Simulation summary

When the (H_i + F_O) complex in ZrSiO4 in I4_1/amd (charge +1, spin 1/2, about C1 symmetry, nucleus: F with 1 Si at 1.66 Å and 2 Zr at 2.35 to 2.54 Å, part of the defect, 2.35 Å from the atom with the most spin) is calculated with DFT-HSE06 (remark: this charge is never the stable one; in a test radical the isotropic part was over 25% off the all-electron value), the principal value of A(¹⁹F) with the smallest magnitude is -14.3 MHz, the middle-magnitude ¹⁹F HFC tensor principal component is -18.9 MHz, the largest-magnitude principal value of the ¹⁹F hyperfine tensor is 20.4 MHz and the core-polarisation correction to a_iso(¹⁹F) is -6.10 MHz.